Calculated properties

Calculations on Ca10InHg5 (space group Cmme) (far pair) with HSE yield a near-Fermi-level density of states (DOS, window half-width ≈ 0.4 eV) of 0.696 states/eV per atom.
With HSE, we obtain for SnHgS2(11-20) surface (space group P-3m1, No. 164) (film thickness 3.6 Å) a CBM depth below vacuum of 3.3 eV.
With r²SCAN, we obtain for Y4Ir2Pd (space group R-3m, No. 166) an E_form of -0.9 eV/atom.
Calculations on the (100) surface of MgTiO3 (space group P-1) (20.1 Å film) with MACE-MPA-0 (machine-learned potential) yield a surface energy per unit area of 0.9 J m-2.
Calculations on a neutral vacancy on the H sublattice (V_H) (2-fold site) in KH3Cu2P2O8F2 (space group C2/m, No. 12) (relative to the pure elements, supercell of 36 atoms) with SevenNet-0 (machine-learned potential) yield a formation energy E_f of 1.8 eV.
With HSE, we obtain for RbCl2F (space group Cm) a computed electronic band gap of 4.5 eV.
Calculations on neutral Ni on the Zn site (Ni_Zn) in NiCu6Zn (space group P4/mmm, No. 123) (relative to the pure elements, supercell of 32 atoms) with BEEF-vdW (remark: doubtful: it includes the strain energy of another functional's geometry) yield a formation energy E_f of 0.0 eV.
Calculations on SrPdSb (space group P63/mmc, No. 194) with SCAN+rVV10 yield a near-Fermi-level density of states (DOS, window half-width ≈ 0.4 eV) of 0.659 states/eV per atom.